DFT results

layer of F adatoms on the (100) surface of Ir (1.19 nm² of surface per periodic cell) was studied in RPBE//rev-vdW-DF2, where its average formation energy per adsorbate with respect to F<sub>2</sub> gas, 0.8 adsorbates/nm² equals -2.38 eV, its average formation energy per adsorbate with respect to F<sub>2</sub> gas, 2.5 adsorbates/nm² equals -2.40 eV, its average formation energy per adsorbate with respect to F<sub>2</sub> gas, 5.0 adsorbates/nm² equals -2.37 eV, its average formation energy per adsorbate with respect to F<sub>2</sub> gas, 7.6 adsorbates/nm² equals -2.32 eV, its average formation energy per adsorbate with respect to F<sub>2</sub> gas, 10.1 adsorbates/nm² equals -2.21 eV and its average formation energy per adsorbate with respect to F<sub>2</sub> gas, 13.4 adsorbates/nm² equals -2.16 eV.

Within r²SCAN+rVV10//rev-vdW-DF2, an adsorbed Cp layer on the Al-terminated Ni<sub>2</sub>Al<sub>3</sub>(10-11) surface (1.21 nm² of surface per periodic cell) (remark: not checked against measurements) is found to have an adlayer formation energy per adsorbate at 0.8/nm², with gaseous CH<sub>4</sub> and H<sub>2</sub> as reference states of 5.03 eV, an adlayer formation energy per adsorbate at 1.7/nm², with gaseous CH<sub>4</sub> and H<sub>2</sub> as reference states of 5.19 eV, an adlayer formation energy per adsorbate at 2.5/nm², with gaseous CH<sub>4</sub> and H<sub>2</sub> as reference states of 5.31 eV, an adlayer formation energy per adsorbate at 3.3/nm², with gaseous CH<sub>4</sub> and H<sub>2</sub> as reference states of 5.52 eV, an adlayer formation energy per adsorbate at 4.1/nm², with gaseous CH<sub>4</sub> and H<sub>2</sub> as reference states of 5.94 eV and an adlayer formation energy per adsorbate at 5.0/nm², with gaseous CH<sub>4</sub> and H<sub>2</sub> as reference states of 6.30 eV.

Within r²SCAN+rVV10//rev-vdW-DF2, an adlayer of CH3C on Al/Cu-terminated η2-CuAl(001) (axes b < c < a) (1.23 nm² cell) (remark: not checked against measurements; the surface itself rearranges; at best metastable in rev-vdW-DF2) is found to have an adlayer formation energy per adsorbate at 9.7/nm², with gaseous CH<sub>4</sub> and H<sub>2</sub> as reference states of 3.07 eV.

Within RPBE//rev-vdW-DF2, an adlayer of Cp on Al/Cu-terminated θ-CuAl2(101) (1.41 nm² of surface per periodic cell) (remark: not checked against measurements) is found to have an adlayer formation energy per adsorbate at 0.7/nm², with gaseous CH<sub>4</sub> and H<sub>2</sub> as reference states of 6.59 eV, an adlayer formation energy per adsorbate at 1.4/nm², with gaseous CH<sub>4</sub> and H<sub>2</sub> as reference states of 6.67 eV, an adlayer formation energy per adsorbate at 2.1/nm², with gaseous CH<sub>4</sub> and H<sub>2</sub> as reference states of 6.77 eV, an adlayer formation energy per adsorbate at 2.8/nm², with gaseous CH<sub>4</sub> and H<sub>2</sub> as reference states of 6.83 eV, an adlayer formation energy per adsorbate at 3.6/nm², with gaseous CH<sub>4</sub> and H<sub>2</sub> as reference states of 6.99 eV and an adlayer formation energy per adsorbate at 4.3/nm², with gaseous CH<sub>4</sub> and H<sub>2</sub> as reference states of 7.12 eV.

Within RPBE//rev-vdW-DF2, an adsorbed layer of N(CH<sub>3</sub>)<sub>2</sub> on Al-terminated NiAl(100) (1.0 nm² of surface per periodic cell) (remark: not checked against measurements) is found to have an average formation energy per adsorbate at a coverage of 1.0 nm⁻², relative to gas-phase CH<sub>4</sub>, NH<sub>3</sub> and H<sub>2</sub> of 1.44 eV, an average formation energy per adsorbate at a coverage of 2.0 nm⁻², relative to gas-phase CH<sub>4</sub>, NH<sub>3</sub> and H<sub>2</sub> of 1.44 eV, an average formation energy per adsorbate at a coverage of 3.0 nm⁻², relative to gas-phase CH<sub>4</sub>, NH<sub>3</sub> and H<sub>2</sub> of 1.59 eV, an average formation energy per adsorbate at a coverage of 4.0 nm⁻², relative to gas-phase CH<sub>4</sub>, NH<sub>3</sub> and H<sub>2</sub> of 1.74 eV, an average formation energy per adsorbate at a coverage of 5.0 nm⁻², relative to gas-phase CH<sub>4</sub>, NH<sub>3</sub> and H<sub>2</sub> of 1.95 eV and an average formation energy per adsorbate at a coverage of 6.0 nm⁻², relative to gas-phase CH<sub>4</sub>, NH<sub>3</sub> and H<sub>2</sub> of 2.63 eV.